With r²SCAN, we obtain for a free-standing 3.06 nm thick (111) film of cubic NiAl (space group Pm-3m) (37-layer slab, Al-terminated on both sides) a relaxed interlayer spacing (layers 1 and 2 from the top) of 0.837 Å, a relaxed interlayer spacing (layers 2 and 3 from the top) of 0.676 Å and a relaxed interlayer spacing (layers 3 and 4 from the top) of 0.919 Å.
Calculations on the reaction Al(N(CH3)2)(dmap)* → Al(N(CH3)2)* + dmap* on Al-terminated θ-CuAl2(001) (dmap: 1-dimethylamino-2-propoxide) with optB88-vdW//rev-vdW-DF2 (remark: the same calculation in rev-vdW-DF2 missed its lab check) yield an activation barrier from the adsorbed reactant of 1.44 eV.
Calculations on layered hexagonal (held flat) ZnO with Mg on 16.7% of the cation sites (clamped to the wurtzite phase's (0001) plane at -2% biaxial strain, one quasi-random Zn40Mg8O48 cell) with r2SCAN+rVV10 yield a mean Bader charge of Zn of 1.28 e, a mean Bader charge of Mg of 1.74 e and a mean Bader charge of O of -1.35 e.
With r²SCAN, we obtain for Pb on Al's site in CuAu-ordered GaAlAs2 (space group P-4m2) (an ordered alloy) a unpaired electrons (charge +1) of 0.0, a unpaired electrons (charge 0) of 1, a unpaired electrons (charge -1) of 0.0 and a local moment on the Pb atom (charge 0, in its PAW sphere) of 0.10 μB.
With r²SCAN, we obtain for an extra H atom in amorphous TiN (mean over cells) (remark: not checked against measurements; a learned potential made the glass) a zero-point correction to the solution energy at the most stable site (from H2 gas) of 0.09 eV, a zero-point correction to the activation energy of permeation (from H2 gas) of 0.02 eV and a zero-point correction to the activation energy of diffusion of -0.08 eV.
Calculations on the gas-phase reaction Zr(N(CH3)2)4 → ZrH(N(CH3)2)3 + CH3NCH2 with transition-state theory on r2SCAN-D4//PBE0-D3(BJ) with Lindemann falloff (remark: the same calculation in ωB97M-V missed its lab check on main-group rates; the saddle lies below the separated products) yield a log10 of the rate constant in s⁻¹ (300 °C, in 100 Pa of N2) of -3.4.
With transition-state theory with Eckart tunneling on ωB97M-V//ωB97X-D3(BJ), we obtain for the gas-phase protolysis Mo(CH2CHCH2)Cp(CO)2 + N2H4 → Mo(NH2NH)Cp(CO)2 + CH3CHCH2 (remark: this method missed its lab check on rates) a log10 of the reaction probability per collision (100 °C, high-pressure limit) of -21.3, a log10 of the reaction probability per collision (200 °C, high-pressure limit) of -17.9, a log10 of the reaction probability per collision (300 °C, high-pressure limit) of -15.7 and a log10 of the reaction probability per collision (400 °C, high-pressure limit) of -14.1.
With transition-state theory with Eckart tunneling on ωB97M-V//ωB97X-D3(BJ), we obtain for the ligand redistribution MoCl₅(g) + BH₃(g) → MoHCl₄(g) + BH₂Cl(g) (remark: not checked against measurements; in ωB97M-V at 300 °C it's limited by collisions, so only an upper bound; overstated, as the saddle lies below the reactants) a log10 of the rate constant in cm³ molecule⁻¹ s⁻¹ (100 °C, high-pressure limit) of -9.2, a log10 of the rate constant in cm³ molecule⁻¹ s⁻¹ (200 °C, high-pressure limit) of -9.2, a log10 of the rate constant in cm³ molecule⁻¹ s⁻¹ (300 °C, high-pressure limit) of -9.2 and a log10 of the rate constant in cm³ molecule⁻¹ s⁻¹ (400 °C, high-pressure limit) of -9.3.
Calculations on the V_{Si} defect in zincblende Si₀.₅Ge₀.₅ (space group F-43m) (an ordered alloy, charge -1, spin 3/2, about Td symmetry, nucleus: Ge with 3 Si at 2.42 Å, with the most spin, mean of 4 alike) with HSE (remark: the isotropic part lacks core polarization) yield a principal ⁷³Ge hyperfine value (smallest in size) of -70.0 MHz, a principal ⁷³Ge hyperfine value (middle in size) of -70.0 MHz and a principal ⁷³Ge hyperfine value (largest in size) of -86.0 MHz.
With PBEsol at r2SCAN's lattice, we obtain for P on Si's site next to a vacancy of O in α-quartz SiO2 (space group P3221) (charge +1, C1 symmetry, local vibrational mode: the only one, mainly a stretch of O-P, in a phonon gap) (remark: its lab check passed, but had no case like this) a harmonic wavenumber of 992 cm-1.
Calculations on the gas-phase dissociative electron attachment e⁻ + ZnH(SMe) → ZnH + SMe⁻ with B2GP-PLYP-D3(BJ)//ωB97X-D3(BJ) (remark: not checked against measurements) yield a thermochemical threshold energy at 0 K of 1.60 eV.
Calculations on the product complex of the gas-phase ligand exchange Rh(acac)(cod) + Si2H6 → RhH(cod) + CH3C(O)CHC(CH3)OSiH2SiH3 (singlet; acac: acetylacetonate, cod: 1,5-cyclooctadiene) with PW6B95-D3(BJ)//ωB97X-D3(BJ) (remark: not checked against measurements) yield an enthalpy at 298 K relative to the separated reactants of -41.4 kJ/mol.
Calculations on the reaction Hf(NEtMe)4 → Hf(NEtMe)3* + NEtMe* (Hf(NEtMe)4 = tetrakis(ethylmethylamido)hafnium) at a full inhibitor layer of butylphosphonic acid (bound by BuPO3H2 → PC4H10O3* + ½ H2; 5.4 per nm²), less one molecule per cell, on clean Cu(111) (1.48 nm² surface unit cell) with r2SCAN+rVV10 (remark: not checked against measurements; a surface atom is drawn up, over an unknown barrier; from a constrained structure, not a true saddle; the inhibitors move aside, over an unknown barrier; the reference layer relaxed to a lower form) yield a transition-state energy (relative to the separated reactants) of 3.42 eV, an activation barrier (from the adsorbed state) of 4.05 eV and a shift of the transition-state energy by the inhibitor (inhibited less uninhibited surface, each at its best site) of 4.94 eV.
With r2SCAN+rVV10, we obtain for the reaction Al(CH3)3(g) → Al(CH3)2* + CH3* (dissociative adsorption; Al(CH3)2 goes to the N atom and CH3 to the Ga atom) at two top atoms that surface each other across a trough (bare Ga and bare N) on clean GaN (10-10) (surface cell area 1.32 nm²) a zero-point correction to the activation barrier (from the adsorbed state) of 0.02 eV, a zero-point correction to the transition-state energy (relative to the separated reactants) of 0.01 eV, a zero-point correction to the adsorption energy before reaction of -0.01 eV and a zero-point correction to the reaction energy (from the separated reactants to the product) of 0.03 eV.
Calculations on the aqueous cleavage of the Si-H bond of Si(SiH3)(SnH3)(OH)-H (a cluster model of SiGeSn) by OH⁻ (3 further explicit waters, etchant at 1 mol/L, associative path) with PBE0-D3(BJ)/SMD//B3LYP-D4 (remark: this method missed its lab check) yield a Gibbs energy barrier at 25 °C (largest rise from the reactants or any minimum reached first) of 60.9 kJ/mol and a log10 of the Eyring rate per bond in s⁻¹ (25 °C, 1 mol/L of etchant) of 2.1.
With HSE, we obtain for the (Zn_{Ga} + Sn_{Ga}) complex in monoclinic InGaZnO₄ (space group P2/m) (cation-ordered structure, lowest-energy configuration for each charge state) (remark: not checked against measurements) a transition level above valence band (+1/0) of 0.22 eV, a pressure coefficient of the transition level's height above the valence band (+1/0) of -21 meV/GPa and a pressure coefficient of the transition level's depth below the conduction band (+1/0) of 44 meV/GPa.